Within HSE06 hybrid DFT, silver on the palladium site (Ag_Pd) in BaPdCl₄ (Pbcn) (1-in-4 replacement) is found to have a cell length a of 7.034 Å, a b lattice parameter of 12.75 Å, a c-axis lattice parameter of 7.577 Å, a mean dopant–neighbour distance over the 4 closest atoms of 2.431 Å and a relative change in volume per atom of 0.763 %.